Mg2AlO2(BO3) [Pbam], (111) surface by r2SCAN meta-GGA => ionization energy 5.90 eV
SrBiO3(010) surface [P21/c] by r2SCAN meta-GGA => ionization energy 5.19 eV
Sr2SBr2(0001) surface [P-3m1] by r2SCAN+rVV10 => ionization energy 7.45 eV
La4Al2O9(11-1) surface [P21/c] by r2SCAN meta-GGA => ionization energy 4.85 eV
K3As2Te4(011) surface [P21/c] by r2SCAN meta-GGA => ionization energy 3.85 eV
MgAl2GeN4(102) surface [I-42m] by r2SCAN meta-GGA => ionization energy 5.13 eV
La3AgGeS7(10-10) surface [P63] by r2SCAN meta-GGA => ionization energy 5.70 eV
Na2MgBr4(201) surface [Cmmm] by r2SCAN+rVV10 => ionization energy 6.85 eV
Li2O [Fm-3m], (111) surface by r2SCAN meta-GGA => ionization energy 4.11 eV
SrTa4O11(11-20) surface [P6322] by r2SCAN meta-GGA => ionization energy 7.07 eV
CuAl3P2Se2(001) surface [P-4m2] by r2SCAN meta-GGA => ionization energy 6.08 eV
Cs3Bi2I6Cl3(0001) surface [P-3m1] by r2SCAN+rVV10 => ionization energy 6.27 eV
chalcopyrite AgInSe2(110) surface by r2SCAN+rVV10 => ionization energy 5.85 eV
K2Cu2Te5(100) surface [Cmcm] by r2SCAN meta-GGA => ionization energy 3.62 eV
Ca3C3Cl2(130) surface [Cmcm] by r2SCAN+rVV10 => ionization energy 3.32 eV
Mg4NiO4(OH)2(0001) surface [P-3] by r2SCAN+U+rVV10 => ionization energy 3.11 eV
MgCdSeS(11-20) surface [P3m1] by r2SCAN+rVV10 => ionization energy 6.12 eV
Hg2MoO3(SeO3) [Pbcm], (100) surface by r2SCAN meta-GGA => ionization energy 6.65 eV
Zn2FeCr3O8(0001) surface [R-3m] by r2SCAN meta-GGA => ionization energy 4.32 eV
RbYZnTe3 [Cmcm], (010) surface by r2SCAN meta-GGA => ionization energy 3.20 eV
Ba5(BO3)3Cl [C2221], (001) surface by r2SCAN meta-GGA => ionization energy 3.71 eV
Sb14Te13Se8(0001) surface [R-3] by r2SCAN+rVV10 => ionization energy 5.01 eV
AgIn2PSe2(001) surface [I-4m2] by r2SCAN+rVV10 => ionization energy 5.32 eV
Mg3CdSe4(010) surface [Pmn21] by r2SCAN meta-GGA => ionization energy 6.43 eV